DFT results

We ran r2SCAN on Ti6Nb2VZn3 [Cmmm] and found that its cell parameter a is 4.543 Å, its unit cell dimension b is 13.66 Å, its c is 6.209 Å, its calculated density is 6.207 g cm⁻³, its average nearest-neighbor distance ⟨d$_{NN}$⟩ is 2.720 Å and its distance from vanadium to the closest atom in its first coordination shell is 2.699 Å.
When unstrained WS2 (3R, R3m) is measured, a = 3.16, c = 18.45 Å and the density is 7.73 g/cm³. When 3R-WS$_2$ (uniaxially strained by +2.4% along [1$\bar{1}$00]) is calculated with rev-vdW-DF2, the cell parameter a is 3.227 Å, the c is 18.43 Å, the calculated density is 7.539 g cm⁻³, the average nearest-neighbor distance ⟨d$_{NN}$⟩ is 2.417 Å, the distance from sulfur to the closest atom in its first coordination shell is 2.417 Å and the first-shell S bond distance (max.) is 2.437 Å.